Task: estimate the an optimally tuned hybrid (PBE-based, with a spin-orbit correction) result for monoclinic YP5 (yttrium pentaphosphide) (P2_1/m).
Answer: calculated Eg^dir − Eg (optimally tuned hybrid) 0.66 eV

Q: What does an optimally tuned hybrid (PBE-based, with a spin-orbit correction) give for orthorhombic CdCa2As2 (Cmc2_1)?
A: The calculated Eg^dir − Eg (optimally tuned hybrid) is 0.00 eV.

Q: What does an optimally tuned hybrid (PBE-based, with a spin-orbit correction) give for tetragonal Ag2SiP2 (I-42d)?
A: The calculated Eg^dir − Eg (optimally tuned hybrid) is 0.02 eV.

Q: What does an optimally tuned hybrid (PBE-based, with a spin-orbit correction) give for lanthanum zirconate pyrochlore?
A: The calculated Eg^dir − Eg (optimally tuned hybrid) is 0.00 eV.

Task: estimate the an optimally tuned hybrid (PBE-based, with a spin-orbit correction) result for AgAlSnS4 (I-4).
Answer: calculated Eg^dir − Eg (optimally tuned hybrid) 0.09 eV

Q: What does an optimally tuned hybrid (PBE-based, with a spin-orbit correction) give for orthorhombic ordered Sb2Se1.5S1.5 (Pmc2_1)?
A: The calculated Eg^dir − Eg (optimally tuned hybrid) is 0.10 eV.

Task: estimate the an optimally tuned hybrid (PBE-based, with a spin-orbit correction) result for monoclinic In2ZnCu2S5 (Cm).
Answer: calculated Eg^dir − Eg (optimally tuned hybrid) 0.00 eV

Task: estimate the an optimally tuned hybrid (PBE-based, with a spin-orbit correction) result for body-centered cubic silver phosphate.
Answer: calculated Eg^dir − Eg (optimally tuned hybrid) 0.13 eV